According to r2SCAN meta-GGA, CaAsP in C2, #5 (T = 600 K) has a frequency below which heat is carried in 100 nm grains (50%) of 67 cm-1 and a frequency below which heat is carried in 100 nm grains (90%) of 144 cm-1.
According to r²SCAN+U+rVV10, VOCl in Pmmn, #59 (T = 600 K) has a frequency below which heat is carried in 100 nm grains (50%) of 134 cm-1 and a frequency below which heat is carried in 100 nm grains (90%) of 444 cm-1.
At the r2SCAN meta-GGA level, CsZn4(BO3)3 in P2/c, #13 (T = 600 K) shows a frequency below which heat is carried in 100 nm grains (50%) of 44 cm-1 and a frequency below which heat is carried in 100 nm grains (90%) of 138 cm-1.
According to r²SCAN+rVV10, SrCaMgAs2 in Cmc2_1, #36 (T = 300 K) has a frequency below which heat is carried in 100 nm grains (50%) of 65 cm-1 and a frequency below which heat is carried in 100 nm grains (90%) of 135 cm-1.
According to r2SCAN meta-GGA, GdScS3 in Pnma, #62 (T = 600 K) has a frequency below which heat is carried in 100 nm grains (50%) of 60 cm-1 and a frequency below which heat is carried in 100 nm grains (90%) of 253 cm-1.
At the r2SCAN meta-GGA level, InGaIrO6 in P-31c, #163 (T = 300 K) shows a frequency below which heat is carried in 100 nm grains (50%) of 81 cm-1 and a frequency below which heat is carried in 100 nm grains (90%) of 174 cm-1.
According to r2SCAN meta-GGA, ullmannite-type BiIrS (T = 300 K) has a frequency below which heat is carried in 100 nm grains (50%) of 65 cm-1 and a frequency below which heat is carried in 100 nm grains (90%) of 101 cm-1.
According to r²SCAN+U, NbVO4 in C2/m, #12 (T = 300 K) has a frequency below which heat is carried in 100 nm grains (50%) of 113 cm-1 and a frequency below which heat is carried in 100 nm grains (90%) of 329 cm-1.
At the r²SCAN+U level, melilite-type Ba2MnSi2O7 (T = 300 K) shows a frequency below which heat is carried in 100 nm grains (50%) of 52 cm-1 and a frequency below which heat is carried in 100 nm grains (90%) of 237 cm-1.
According to r²SCAN+U, Sr3ZnCoO6 in C2/c, #15 (T = 300 K) has a frequency below which heat is carried in 100 nm grains (50%) of 75 cm-1 and a frequency below which heat is carried in 100 nm grains (90%) of 223 cm-1.
At the r2SCAN meta-GGA level, ScSnF7 in P2_1/c, #14 (T = 300 K) shows a frequency below which heat is carried in 100 nm grains (50%) of 62 cm-1 and a frequency below which heat is carried in 100 nm grains (90%) of 261 cm-1.
At the r2SCAN meta-GGA level, SrAlIO6 in P-31c, #163 (T = 300 K) shows a frequency below which heat is carried in 100 nm grains (50%) of 89 cm-1 and a frequency below which heat is carried in 100 nm grains (90%) of 234 cm-1.